Computed values

diffusion of the interstitial N along the (114)[1-10] symmetric tilt grain boundary in C11b WSi2 | RPBE (remark: not checked against measurements) | segregation energy of the defect from the WSi2 lattice interior (negative = trapped at the boundary) -2.10 eV